Calculations on LaPt4Zn2Al [R-3m] with vdW-DF3-opt2 (remark: doubtful: it includes the strain energy of another functional's geometry) yield a formation energy of -0.8 eV per atom.
Calculations on OsSbTe(1 0 0) [P2_1/c] (thickness t = 12.1 Å) with hybrid DFT (HSE06) yield a calculated band gap of 0.6 eV.